{"formula": "w-Al0.67Sc0.33N:Y with Y at 12.5% of cation sites", "case": "zero external stress, random alloy modelled by one Al26Sc16Y6N48 SQS, no domain walls", "xc": "hybrid DFT (HSE06)", "remark": "not checked against measurements", "e33 [C/m2]": 2.83, "e31 [C/m2]": -0.78, "e15 [C/m2]": -0.23, "piezoelectric modulus e31,f of a laterally clamped film [C/m2]": -2.84}
{"formula": "w-AlN:Sc with Sc at 20.8% of cation sites", "case": "zero external stress, random alloy modelled by one Al38Sc10N48 SQS, no domain walls", "xc": "DFT (LDA)", "e33 [C/m2]": 2.27, "e31 [C/m2]": -0.76, "e15 [C/m2]": -0.32, "piezoelectric modulus e31,f of a laterally clamped film [C/m2]": -1.94}
{"formula": "wurtzite AlN with Ca on 16.7% of the cation sites and Ti on 16.7% of the cation sites", "case": "(0001) film at -2% biaxial strain, one quasi-random Al32Ca8Ti8N48 cell, single domain", "xc": "DFT (PBEsol)", "remark": "not checked against measurements", "e33 [C/m2]": 1.21, "e31 [C/m2]": -0.72, "e15 [C/m2]": -0.45, "piezoelectric modulus e31,f of a laterally clamped film [C/m2]": -1.26}
{"formula": "polar orthorhombic (space group No. 29) Hf0.5Zr0.5O2 co-substituted with Al (6.25% of cation sites) and Sc (6.25% of cation sites) plus compensating O-site vacancies (3.12% of O sites)", "case": "fully relaxed, one Hf14Zr14Al2Sc2O62 special quasirandom structure (SQS), single-domain, x_1 along the long axis and x_3 along P, with P referenced to fluorite", "xc": "r2SCAN+rVV10", "remark": "not checked against measurements; a more distorted form of the stress-free polar phase is lower", "e33 [C/m2]": -2.03, "e31 [C/m2]": -1.94, "e32 [C/m2]": -1.98, "e15 [C/m2]": -0.41, "e24 [C/m2]": 0.81}